Relaxed structures from a DFT study of these cases:
- a Ga vacancy with added H near the interface of amorphous HfO2 on amorphous InGaZnO4
- a Ga vacancy near the interface of amorphous HfO2 on amorphous InGaZnO4

They can include metastable forms and reference structures, such as a clean host or a free molecule. Learned potentials proposed many of the starting structures, and made any amorphous part.

A periodic cell (Ga19HHf40In20O160Zn20, charge -2), relaxed in r2SCAN:
260
Lattice="11 0 0 0 11 0 0 0 26.3517" pbc="T T T"
O 7.883 1.03 0.041
O 6.071 8.382 0.079
In 1.735 9.318 0.23
O 4.385 5.706 0.434
O 5.183 0.081 0.459
Ga 0.87 4.349 0.723
O 3.446 8.264 0.669
In 9.512 2.174 0.891
O 10.363 5.593 0.875
Zn 5.231 2.018 1.012
O 0.217 7.96 1.113
O 7.607 9.777 1.525
Zn 6.981 7.491 1.581
O 7.177 5.415 1.702
In 4.846 9.571 1.822
In 9.689 9.583 1.843
O 0.742 10.297 1.822
In 1.869 1.045 1.931
O 0.771 2.866 2.001
O 1.844 5.392 1.968
Zn 7.268 0.595 2.072
O 3.661 2.14 2.21
Ga 8.992 5.509 2.234
In 3.645 6.602 2.217
O 6.659 2.433 2.319
O 8.789 7.46 2.28
Ga 0.653 6.781 2.475
O 9.275 0.823 2.603
O 9.222 3.654 2.655
O 5.374 7.753 2.769
O 3.192 10.431 2.82
Zn 2.939 3.77 2.884
Zn 6.193 4.2 2.948
O 1.98 7.84 3.128
O 4.489 4.885 3.441
O 5.822 10.876 3.382
O 10.454 5.934 3.628
Ga 1.595 9.626 3.582
Zn 4.183 0.909 3.752
In 0.095 3.853 3.815
Zn 8.122 2.458 3.877
O 10.338 9.293 3.897
O 1.226 0.612 4.082
O 7.672 6.002 4.522
In 9.12 7.62 4.504
In 10.172 0.395 4.571
O 1.994 4.034 4.561
In 5.801 7.224 4.757
O 3.69 6.86 4.915
Ga 6.792 10.413 4.853
O 6.696 3.314 4.981
O 7.296 8.693 4.952
O 8.117 0.736 5.178
O 10.167 2.627 5.186
O 3.678 1.701 5.417
O 2.065 9.437 5.436
In 3.643 4.849 5.537
Ga 7.249 4.817 5.883
Zn 5.353 2.18 6.106
Ga 3.01 8.02 6.134
In 1.995 0.563 6.158
O 5.893 0.117 6.306
O 5.639 5.639 6.283
O 9.912 7.502 6.446
O 10.928 10.77 6.422
O 4.759 8.511 6.706
Zn 0.375 8.809 6.739
Ga 10.604 3.014 6.95
Ga 7.675 0.988 7.075
O 0.104 4.735 7.299
O 1.8 7.37 7.322
O 8.347 4.857 7.357
O 3.3 4.439 7.528
Ga 9.784 6.045 7.521
Ga 4.819 10.169 7.544
O 0.953 1.882 7.636
O 6.456 2.302 7.676
Zn 5.574 6.99 7.704
O 9.155 2.155 7.771
O 3.064 10.656 7.833
O 8.454 10.537 7.876
Zn 1.754 5.567 8.075
In 10.334 0.349 8.424
O 7.2 7.25 8.661
O 0.513 9.563 8.667
In 7.785 3.476 8.962
O 5.877 10.535 8.961
O 4.491 6.426 9.146
Zn 1.973 2.136 9.212
Ga 4.189 4.508 9.242
In 7.557 9.2 9.162
O 10.326 6.531 9.254
Zn 5.432 1.399 9.491
Ga 2.307 9.779 9.46
O 3.869 2.635 9.559
Ga 10.906 8.241 9.85
O 6.084 4.504 9.957
O 2.447 5.34 10.034
O 3.901 8.954 9.995
O 7.058 2.054 10.349
O 1.956 0.311 10.414
O 9.914 0.878 10.39
Ga 3.25 7.157 10.434
O 9.281 8.884 10.354
O 1.608 8.121 10.491
O 9.122 3.934 10.556
In 6.348 6.603 10.563
Ga 9.692 5.663 10.783
O 1.317 2.723 10.955
O 6.602 8.796 11.053
O 4.955 0.634 11.309
Ga 5.012 9.794 11.261
In 8.172 0.731 11.448
Ga 1.776 4.386 11.55
Zn 0.378 0.313 11.58
In 3.264 1.76 11.62
O 8.235 6.418 11.592
Zn 6.66 3.428 11.766
O 4.563 6.696 11.751
O 0.131 5.239 11.861
O 3.5 3.881 12.188
In 8.691 8.591 12.4
In 9.95 3.213 12.452
O 10.502 9.81 12.512
O 7.948 2.277 12.926
Ga 4.183 5.388 12.991
O 4.455 9.383 12.967
O 7.583 10.592 13.032
O 6.122 4.645 13.147
H 0.067 8.168 13.107
O 10.78 1.469 13.194
O 10.497 7.395 13.292
O 2.6 0.891 13.388
O 2.395 6.358 13.445
O 1.14 3.813 13.604
Zn 7.859 5.855 13.625
O 7.504 7.736 13.834
Zn 5.852 8.518 13.841
O 9.513 4.651 13.935
Hf 0.479 5.746 14.058
Zn 10.3 10.647 14.121
Zn 3.232 10.191 14.166
Hf 1.396 2.048 14.479
Hf 7.33 0.976 14.603
O 4.436 5.576 14.857
O 1.947 8.777 14.878
O 5.603 2.252 15.037
Hf 5.823 4.248 15.315
Hf 3.135 7.18 15.312
O 8.853 10.892 15.393
O 4.858 8.273 15.531
O 0.572 0.245 15.563
O 7.481 5.235 15.599
O 8.405 2.407 15.717
O 6.034 10.849 15.788
O 2.84 2.582 15.861
O 1.791 5.673 15.867
O 10.369 6.019 15.853
O 0.069 2.739 15.96
Hf 9.289 4.313 16.098
O 3.257 10.779 16.09
Hf 4.508 1.251 16.511
Hf 9.886 1.165 16.582
Hf 1.39 9.685 16.674
O 7.588 7.848 16.926
Hf 6.03 9.119 17.022
O 2.49 7.809 17.241
O 10.855 8.261 17.157
O 5.537 4.327 17.312
Hf 0.676 6.411 17.418
Hf 1.777 3.32 17.487
O 10.941 4.343 17.652
O 10.242 10.591 17.847
O 8.404 4.645 17.916
O 5.872 1.512 18.032
Hf 6.814 6.095 18.108
O 5.214 7.508 18.083
Hf 9.05 8.701 18.132
O 9.292 1.96 18.349
O 3.486 2.293 18.281
O 7.553 10.091 18.348
O 2.153 10.241 18.412
O 2.162 5.107 18.587
O 4.92 10.05 18.567
O 1.015 1.948 18.684
Hf 3.55 8.509 19.037
Hf 5.255 3.263 19.119
O 8.169 7.158 19.248
Hf 9.836 3.767 19.264
O 10.627 6.145 19.325
Hf 6.286 0.27 19.697
Hf 9.812 0.413 19.688
Hf 2.587 0.825 19.688
O 5.868 5.298 19.7
O 1.69 7.763 19.747
O 10.004 9.032 19.96
O 6.846 2.517 20.177
O 4.569 1.268 20.394
Hf 1.409 5.752 20.361
O 8.655 4.752 20.525
O 8.136 0.074 20.743
O 0.581 0.191 20.674
O 0.421 4.042 20.731
O 4.275 7.607 20.71
O 2.99 9.923 20.66
O 9.719 2.194 20.798
O 4.189 3.836 20.777
Hf 9.284 6.646 20.92
Hf 0.83 9.114 21.056
O 2.295 2.021 21.379
O 6.004 9.939 21.47
Hf 4.697 5.715 21.566
Hf 7.552 3.55 21.742
O 0.167 7.036 21.772
Hf 0.411 2.274 21.886
O 7.945 7.817 21.865
O 2.561 5.915 21.991
Hf 4.143 2.334 22.306
O 6.53 5.212 22.282
Hf 4.202 9.22 22.272
Hf 7.916 9.771 22.345
O 2.1 8.673 22.637
O 10.095 9.577 22.555
O 4.027 0.228 22.848
O 6.178 2.417 22.878
O 8.962 5.614 22.863
O 5.119 7.389 23.122
O 4.173 4.283 23.203
O 8.719 2.904 23.277
Hf 1.538 6.941 23.443
O 0.623 0.827 23.463
O 0.416 3.417 23.541
Hf 7.255 6.728 23.567
O 8.515 0.138 23.961
O 7.292 8.777 24.091
O 3.27 2.135 24.299
Hf 9.688 4.425 24.371
Hf 10.394 10.432 24.363
O 3.972 9.266 24.525
O 6.119 0.306 24.563
Hf 7.319 1.982 24.574
O 0.098 6.024 24.613
O 2.959 6.316 24.699
Hf 4.122 0.247 24.869
O 5.905 5.817 24.89
O 0.602 8.64 24.887
Hf 1.204 2.061 25.019
Hf 3.999 4.334 25.166
O 8.493 6.349 25.255
Hf 4.583 7.397 25.319
O 8.238 3.593 25.64
O 5.565 3.055 25.739
Hf 7.258 10.017 25.777
O 10.78 0.812 25.917
O 10.745 3.338 25.938
Hf 10.154 7.284 25.869
O 9.294 9.266 25.901
O 2.259 3.69 26.018
O 2.377 0.396 26.11
Zn 6.818 4.791 26.27

A periodic cell (Ga19HHf40In20O160Zn20), relaxed in r2SCAN:
260
Lattice="11 0 0 0 11 0 0 0 26.3517" pbc="T T T"
O 7.903 1.066 0.069
O 6.072 8.4 0.104
In 1.73 9.32 0.243
O 4.404 5.702 0.414
O 5.219 0.105 0.457
O 3.454 8.273 0.646
Ga 0.865 4.347 0.704
In 9.59 2.132 0.917
O 10.37 5.588 0.857
Zn 5.242 2.049 0.987
O 0.205 7.959 1.141
O 7.627 9.802 1.534
Zn 6.967 7.462 1.579
O 7.18 5.402 1.678
In 4.888 9.569 1.796
In 1.899 1.065 1.882
In 9.706 9.544 1.873
O 0.771 10.294 1.875
O 0.729 2.837 1.962
O 1.842 5.375 1.987
Zn 7.276 0.618 2.057
O 3.663 2.203 2.186
Ga 9.004 5.505 2.208
In 3.65 6.604 2.16
O 8.758 7.441 2.3
O 6.615 2.418 2.374
Ga 0.674 6.795 2.509
O 9.225 3.663 2.641
O 9.255 0.857 2.672
O 5.352 7.747 2.778
O 3.258 10.512 2.754
Zn 2.994 3.816 2.928
Zn 6.219 4.209 2.953
O 2.029 7.85 3.126
O 5.883 10.873 3.4
O 4.538 4.935 3.504
O 10.458 5.935 3.629
Ga 1.753 9.657 3.566
Zn 4.279 0.984 3.691
In 0.103 3.841 3.781
Zn 8.207 2.423 3.889
O 10.243 9.271 3.931
O 1.231 0.619 4.098
O 7.617 5.95 4.535
In 9.079 7.581 4.539
In 10.219 0.304 4.634
O 1.99 4.006 4.583
In 5.734 7.131 4.749
Ga 6.839 10.355 4.863
O 6.794 3.228 5.044
O 3.635 6.825 5.037
O 7.229 8.611 4.995
O 10.192 2.609 5.172
O 8.195 0.63 5.255
O 3.766 1.776 5.373
O 2.343 9.561 5.355
In 3.587 4.821 5.633
Ga 7.233 4.781 5.911
In 2.074 0.617 6.082
Zn 5.447 2.146 6.095
Ga 2.991 8.074 6.179
O 5.984 0.077 6.355
O 5.606 5.561 6.363
O 9.846 7.489 6.489
O 0.049 10.627 6.542
O 4.755 8.466 6.805
Ga 10.632 3.076 6.913
Ga 7.742 0.956 7.105
Zn 0.251 8.714 7.077
O 0.041 4.789 7.386
O 8.282 4.861 7.415
O 1.788 7.518 7.439
Ga 4.904 10.139 7.529
O 1.008 1.942 7.569
O 9.19 2.169 7.727
O 3.173 4.547 7.654
Ga 9.678 6.095 7.65
Zn 5.612 6.966 7.742
O 3.188 10.793 7.744
O 6.464 2.225 7.754
O 8.487 10.562 8.052
Zn 1.623 5.695 8.193
In 10.419 0.416 8.411
O 7.225 7.284 8.727
In 7.85 3.452 8.974
Zn 2.056 2.401 9.103
O 0.599 9.616 9.059
O 5.778 10.43 9.108
Ga 4.162 4.589 9.304
O 4.535 6.485 9.284
O 10.207 6.708 9.284
In 7.622 9.199 9.323
Ga 2.389 10.123 9.282
Zn 5.554 1.453 9.475
O 3.955 2.73 9.575
O 3.605 8.98 10.032
O 6.077 4.488 10.06
O 2.43 5.42 10.161
O 2.171 0.636 10.257
O 10.104 1.065 10.314
O 7.236 1.953 10.329
Ga 3.202 7.185 10.521
O 8.976 4.105 10.638
In 6.353 6.587 10.59
Ga 9.604 5.863 10.752
Ga 0.044 8.988 10.751
O 9.197 9.217 10.776
O 1.341 2.887 10.919
Ga 4.957 9.911 11.049
O 1.422 7.747 11.113
O 6.44 8.749 11.115
O 5.033 0.747 11.282
In 8.501 0.73 11.506
Zn 0.665 0.977 11.508
In 3.393 1.94 11.603
Zn 6.764 3.378 11.717
O 8.166 6.549 11.7
Ga 1.642 4.528 11.751
O 10.944 5.415 11.947
O 4.542 6.823 11.931
H 1.484 7.473 12.081
O 0.444 10.146 12.12
O 3.423 3.974 12.238
In 9.792 3.425 12.521
In 8.375 8.582 12.664
O 4.265 9.608 12.774
O 7.915 2.281 12.911
Ga 4.413 5.29 12.935
O 10.666 1.645 13.046
O 7.703 10.595 12.998
O 6.153 4.593 13.153
O 2.541 1.073 13.293
O 2 6.648 13.397
Zn 5.381 8.273 13.416
O 10.246 7.843 13.517
O 0.988 3.973 13.608
Zn 7.678 5.879 13.766
O 7.048 7.673 13.942
Zn 0.231 9.521 13.887
O 9.312 4.778 14.018
Hf 0.144 5.993 14.096
Zn 3.192 10.376 14.135
Hf 1.25 2.127 14.429
Hf 7.292 0.939 14.607
O 4.246 5.558 14.765
O 1.813 8.922 14.84
O 5.528 2.282 15.027
Hf 2.911 7.179 15.19
O 4.637 8.283 15.261
O 0.476 0.181 15.357
Hf 5.655 4.25 15.389
O 8.623 10.817 15.515
O 8.335 2.405 15.644
O 5.883 10.859 15.716
O 2.723 2.61 15.826
O 7.293 5.269 15.762
O 1.569 5.76 15.774
O 10.944 2.718 15.9
O 10.149 6.078 15.943
O 3.187 10.822 16.047
Hf 9.197 4.255 16.162
Hf 9.832 1.039 16.442
Hf 4.438 1.294 16.496
Hf 5.829 9.036 16.723
Hf 1.299 9.785 16.75
O 7.506 8.049 16.911
O 2.389 7.879 17.149
O 10.793 8.288 17.138
O 5.322 4.224 17.309
Hf 0.591 6.446 17.434
Hf 1.731 3.334 17.49
O 10.888 4.339 17.589
O 5.074 7.402 17.831
O 10.486 10.63 17.807
O 8.32 4.589 17.948
O 5.801 1.45 18.024
Hf 6.779 6.089 18.059
Hf 9.03 8.76 18.12
O 9.328 1.977 18.235
O 3.437 2.272 18.258
O 2.272 10.289 18.382
O 2.108 5.135 18.527
O 5.12 9.89 18.503
O 7.962 10.414 18.562
O 1.006 2.032 18.757
Hf 3.535 8.499 18.979
Hf 5.206 3.213 19.13
O 8.122 7.161 19.152
Hf 9.837 3.773 19.258
O 10.595 6.096 19.298
Hf 9.667 0.465 19.593
O 5.844 5.282 19.631
Hf 6.311 0.246 19.73
Hf 2.547 0.854 19.707
O 1.662 7.769 19.685
O 9.976 8.873 19.965
O 6.835 2.489 20.142
O 4.548 1.27 20.371
Hf 1.396 5.754 20.354
O 8.648 4.774 20.512
O 0.491 0.163 20.61
O 4.281 7.59 20.617
O 2.992 9.919 20.625
O 9.668 2.227 20.73
O 0.423 4.04 20.731
O 4.155 3.832 20.765
O 8.121 0.171 20.913
Hf 9.266 6.692 20.872
Hf 0.784 9.115 21.032
O 2.264 1.993 21.422
O 5.987 9.924 21.428
Hf 4.697 5.719 21.538
Hf 7.566 3.523 21.698
O 0.167 7.007 21.738
O 7.909 7.827 21.834
Hf 0.361 2.25 21.859
O 2.568 5.931 21.963
O 6.53 5.196 22.24
Hf 4.186 9.226 22.231
Hf 4.133 2.341 22.307
Hf 7.915 9.776 22.373
O 2.078 8.68 22.603
O 10.076 9.536 22.572
O 4.042 0.231 22.832
O 8.965 5.636 22.843
O 6.181 2.427 22.867
O 5.092 7.378 23.061
O 8.751 2.873 23.223
O 4.166 4.287 23.187
O 0.596 0.816 23.448
Hf 1.54 6.944 23.423
O 0.422 3.401 23.512
Hf 7.263 6.718 23.53
O 8.524 0.112 24.018
O 7.253 8.764 24.099
O 3.274 2.131 24.296
Hf 9.695 4.424 24.323
Hf 10.412 10.408 24.371
Hf 7.337 1.997 24.547
O 3.989 9.27 24.49
O 6.135 0.317 24.558
O 0.106 6.018 24.593
O 2.966 6.334 24.69
Hf 4.138 0.245 24.857
O 5.899 5.841 24.857
O 0.617 8.631 24.896
Hf 1.202 2.063 24.986
Hf 3.993 4.341 25.147
O 8.493 6.378 25.237
Hf 4.592 7.42 25.279
O 8.212 3.635 25.546
O 5.566 3.077 25.722
Hf 7.282 10.027 25.768
O 10.82 0.789 25.931
O 10.73 3.329 25.91
Hf 10.163 7.268 25.862
O 9.304 9.255 25.918
O 2.248 3.7 25.995
O 2.399 0.385 26.105
Zn 6.816 4.81 26.234

A periodic cell (Ga19HHf40In20O160Zn20), relaxed in r2SCAN:
260
Lattice="11 0 0 0 11 0 0 0 26.3517" pbc="T T T"
O 7.902 1.059 0.07
O 6.073 8.397 0.106
In 1.73 9.317 0.244
O 4.397 5.702 0.417
O 5.217 0.102 0.458
O 3.454 8.269 0.65
Ga 0.864 4.348 0.705
In 9.585 2.138 0.916
O 10.366 5.587 0.855
Zn 5.239 2.048 0.989
O 0.205 7.957 1.139
O 7.624 9.803 1.538
Zn 6.965 7.461 1.585
O 7.177 5.401 1.685
In 4.883 9.569 1.799
In 1.893 1.065 1.884
In 9.705 9.548 1.87
O 0.769 10.294 1.87
O 0.726 2.839 1.963
O 1.838 5.377 1.988
Zn 7.274 0.619 2.056
O 3.66 2.2 2.184
Ga 9.003 5.508 2.21
In 3.65 6.601 2.171
O 8.759 7.446 2.296
O 6.624 2.421 2.362
Ga 0.674 6.798 2.51
O 9.225 3.666 2.641
O 9.253 0.856 2.668
O 5.353 7.75 2.781
O 3.253 10.509 2.755
Zn 2.99 3.811 2.928
Zn 6.22 4.206 2.967
O 2.026 7.853 3.128
O 5.881 10.881 3.398
O 4.531 4.931 3.501
O 10.455 5.939 3.629
Ga 1.742 9.66 3.568
Zn 4.269 0.98 3.692
In 0.102 3.845 3.783
Zn 8.212 2.427 3.894
O 10.252 9.275 3.927
O 1.23 0.627 4.093
O 7.616 5.967 4.535
In 9.084 7.59 4.539
In 10.218 0.31 4.634
O 1.987 4.012 4.581
In 5.738 7.155 4.759
Ga 6.838 10.37 4.864
O 6.782 3.248 5.023
O 3.638 6.836 5.028
O 7.237 8.628 4.991
O 10.184 2.616 5.17
O 8.193 0.645 5.255
O 3.761 1.783 5.367
O 2.335 9.569 5.356
In 3.586 4.832 5.627
Ga 7.227 4.793 5.904
In 2.071 0.624 6.085
Zn 5.444 2.153 6.085
Ga 2.989 8.08 6.174
O 5.984 0.086 6.355
O 5.603 5.576 6.362
O 9.846 7.504 6.49
O 0.044 10.647 6.534
O 4.755 8.478 6.795
Ga 10.624 3.081 6.913
Ga 7.739 0.96 7.112
Zn 0.254 8.733 7.082
O 0.041 4.796 7.369
O 8.282 4.868 7.403
O 1.785 7.519 7.428
Ga 4.91 10.145 7.539
O 1 1.952 7.574
O 3.172 4.552 7.644
Ga 9.681 6.099 7.637
O 6.461 2.242 7.739
O 9.186 2.177 7.736
Zn 5.592 6.975 7.746
O 3.197 10.815 7.745
O 8.497 10.568 8.055
Zn 1.618 5.701 8.191
In 10.422 0.429 8.422
O 7.208 7.289 8.729
In 7.833 3.473 8.964
O 0.599 9.65 9.034
Zn 2.048 2.414 9.106
O 5.812 10.447 9.1
Ga 4.147 4.604 9.302
O 4.5 6.505 9.279
O 10.194 6.701 9.279
In 7.654 9.193 9.325
Ga 2.391 10.14 9.284
Zn 5.537 1.46 9.459
O 3.946 2.741 9.576
O 3.644 9.018 10
O 6.061 4.511 10.052
O 2.413 5.396 10.146
O 2.165 0.654 10.258
O 10.078 1.067 10.336
O 7.21 1.977 10.314
Ga 3.15 7.227 10.489
O 8.965 4.103 10.634
In 6.327 6.608 10.589
Ga 9.592 5.862 10.749
Ga 0.105 8.925 10.733
O 9.245 9.18 10.776
O 1.31 2.885 10.926
Ga 4.969 9.919 11.048
O 1.458 7.747 11.081
O 6.463 8.767 11.116
O 5.038 0.755 11.28
In 8.439 0.729 11.475
Zn 0.648 0.971 11.509
In 3.393 1.945 11.594
Zn 6.753 3.391 11.713
Ga 1.622 4.536 11.734
O 8.152 6.539 11.7
O 4.525 6.839 11.919
O 10.922 5.41 11.958
O 0.505 10.134 12.094
O 3.399 3.978 12.244
In 9.785 3.404 12.505
H 1.804 7.257 12.59
In 8.396 8.573 12.655
O 4.276 9.601 12.773
O 7.915 2.277 12.899
Ga 4.398 5.303 12.914
O 7.715 10.589 12.999
O 10.704 1.655 13.075
O 6.126 4.589 13.155
O 2.578 1.087 13.307
O 2.022 6.628 13.342
Zn 5.403 8.28 13.422
O 0.994 4.001 13.625
O 10.263 7.85 13.552
Zn 7.648 5.862 13.753
O 7.067 7.671 13.939
Zn 0.242 9.566 13.882
O 9.301 4.765 14.015
Hf 0.058 6.004 14.11
Zn 3.222 10.396 14.13
Hf 1.292 2.171 14.413
Hf 7.307 0.93 14.605
O 4.208 5.585 14.746
O 1.847 8.895 14.811
O 5.559 2.288 15.044
O 0.467 0.112 15.33
Hf 2.947 7.233 15.256
O 4.67 8.3 15.289
Hf 5.598 4.257 15.393
O 8.618 10.797 15.525
O 8.402 2.382 15.616
O 7.265 5.231 15.748
O 1.521 5.838 15.702
O 5.887 10.86 15.715
O 2.778 2.644 15.822
O 0.055 2.647 15.962
O 10.09 6.065 15.955
O 3.175 10.832 16.044
Hf 9.15 4.241 16.174
Hf 9.856 1.008 16.434
Hf 4.45 1.293 16.503
Hf 5.864 9.049 16.749
Hf 1.309 9.771 16.747
O 7.523 8.029 16.912
O 10.81 8.268 17.135
O 2.419 7.875 17.159
O 5.296 4.232 17.319
Hf 0.565 6.411 17.417
Hf 1.708 3.286 17.487
O 10.862 4.324 17.572
O 5.09 7.406 17.845
O 10.501 10.61 17.806
O 5.813 1.458 18.026
O 8.29 4.567 17.954
Hf 6.761 6.088 18.079
Hf 9.039 8.741 18.122
O 9.332 1.958 18.224
O 3.428 2.245 18.26
O 2.27 10.279 18.383
O 2.078 5.12 18.489
O 5.123 9.899 18.512
O 7.963 10.391 18.554
O 0.996 2.012 18.786
Hf 3.551 8.502 18.997
Hf 5.199 3.203 19.135
O 8.117 7.152 19.161
Hf 9.831 3.756 19.258
O 10.589 6.09 19.292
Hf 9.677 0.453 19.589
O 5.835 5.277 19.646
Hf 6.316 0.25 19.732
Hf 2.551 0.841 19.715
O 1.675 7.76 19.688
O 9.982 8.86 19.966
O 6.834 2.489 20.149
Hf 1.394 5.747 20.339
O 4.552 1.268 20.376
O 8.647 4.763 20.51
O 0.494 0.146 20.616
O 4.29 7.587 20.629
O 3.003 9.913 20.628
O 9.672 2.214 20.726
O 0.421 4.034 20.722
O 4.143 3.826 20.767
O 8.128 0.161 20.903
Hf 9.264 6.681 20.877
Hf 0.785 9.102 21.034
O 2.264 1.984 21.427
O 5.991 9.925 21.434
Hf 4.692 5.712 21.546
Hf 7.562 3.525 21.706
O 0.169 6.995 21.732
O 7.911 7.821 21.837
Hf 0.363 2.245 21.858
O 2.564 5.92 21.954
O 6.527 5.194 22.247
Hf 4.193 9.222 22.242
Hf 4.132 2.336 22.312
Hf 7.917 9.771 22.372
O 2.081 8.669 22.603
O 10.079 9.528 22.574
O 4.039 0.226 22.838
O 8.961 5.627 22.84
O 6.179 2.423 22.871
O 5.094 7.375 23.07
O 8.748 2.871 23.226
O 4.165 4.284 23.189
O 0.594 0.814 23.448
Hf 1.541 6.933 23.419
O 0.42 3.399 23.509
Hf 7.26 6.716 23.535
O 8.524 0.109 24.015
O 7.256 8.762 24.1
O 3.274 2.129 24.299
Hf 9.694 4.421 24.327
Hf 10.411 10.405 24.371
O 3.989 9.266 24.496
O 6.134 0.313 24.559
Hf 7.336 1.992 24.55
O 0.105 6.016 24.591
O 2.967 6.328 24.685
Hf 4.136 0.243 24.862
O 5.901 5.837 24.866
O 0.616 8.629 24.896
Hf 1.2 2.062 24.987
Hf 3.993 4.337 25.151
O 8.495 6.372 25.235
Hf 4.591 7.414 25.288
O 8.214 3.627 25.554
O 5.567 3.073 25.724
Hf 7.28 10.024 25.769
O 10.816 0.79 25.93
O 10.731 3.329 25.909
Hf 10.163 7.267 25.862
O 9.302 9.253 25.92
O 2.247 3.698 25.997
O 2.395 0.383 26.104
Zn 6.816 4.802 26.242
